formula; symmetry; theory; result
Ca2Rh2Zn; Immm, no. 71; GGA-PBEsol; ΔHf -0.41 eV per atom
PbSi3CGe3; R3m, no. 160; r2SCAN+SOC; near-Fermi-level density of states (DOS, window half-width ≈ 0.2 eV) 0.034 states/eV per atom